PBEsol ΔSCF on r2SCAN+rVV10 geometries predicts that a surface Al atom (bonded to 5 O, and to O of the adsorbate; 2.0 Å below the adsorbate-free surface's top heavy atom) beside intact adsorbed hexafluoroacetylacetone (enol) on amorphous Al$_2$O$_3$ bearing 7.2 OH groups per square nanometer (θ = 0.90 nm⁻²) (remark: its lab check passed, but had no case like this; one small patch, and a learned potential made the glass; the surface is metastable, as it has a lower form) has an Al 2p3/2 binding energy shift relative to the substrate peak of 0.71 eV.